At the GGA-PBEsol level, Ge at the Σ5 (210)[001] symmetric tilt grain boundary in fcc Rh (one solute atom per 0.81 nm²) (remark: the same calculation in r2SCAN missed its lab check) shows a minimum segregation energy over all sites, relative to a substitutional site in bulk Rh (negative if bound) of -0.87 eV.